Computed values

Crystal, Symmetry, Case, Functional, Lowest zone-center optical phonon frequency (negative if imaginary) [1/cm]
AuLi₃, Fm-3m, -, PET-OMat-S (machine-learned potential), 159.0
GeSe, -, sheet, PBEsol, 70.81
Zr₂SbN₂, I4/mmm, at 2 GPa, PET-OMat-S (machine-learned potential), 50.63
InSc₃Y₂As₆, Cm, -, PET-OMat-S (machine-learned potential), 48.89